Calculated properties

1. LiAgCu2O4 (C2/m, No. 12): r²SCAN+U theoretical smallest valence-to-conduction band separation at the same k-point 0.57 eV